r2SCAN+SOC run on monoclinic CsAuSe3(001) surface in C2/c, thickness t = 14.1 Å (remark: doubtful: it includes the strain energy of another functional's geometry) finished: γ_surf = 0.1 J/m²